{"formula": "bixbyite indium oxide", "sg": "Ia3̄", "case": "Fᵢ-Mo_In complex, charge +1, spin 1/2, on the In site with 6 O at a mean 2.19 Å, about C1 symmetry, nucleus: In with 6 O at 2.11 to 2.27 Å, 3.39 Å from the atom with the most spin", "xc": "PBEsol on HSE06 geometries", "remark": "the isotropic part lacks core polarization", "isotropic part of the ¹¹⁵In hyperfine interaction [MHz]": 127, "anisotropic ¹¹⁵In hyperfine interaction constant b (A∥ = a + 2b) [MHz]": 3.86}